DFT results

- Ca₂Pd₃AgSn₄ (space group No. 115): r²SCAN ħω_p (intraband, unscreened) 5.26 eV, smallest principal value of unscreened ħω_p 4.14 eV, ħω of the lowest plasmon 11.91 eV, localized surface plasmon resonance quality factor −ε_1/ε_2 at 633 nm 1.3, solar absorptance α_s (opaque) 32 %, light transmittance τ_v of a 10 nm layer 46 %
- RbKAgAs (space group No. 40): r2SCAN+rVV10 cell volume per atom 31 Å^3/atom